Computed values

formula  space group  functional  length of lattice vector a [Å]  b lattice parameter [Å]  unit cell dimension c [Å]
Cu2Si2Sm  No. 12  PBEsol  5.676  9.806  4.015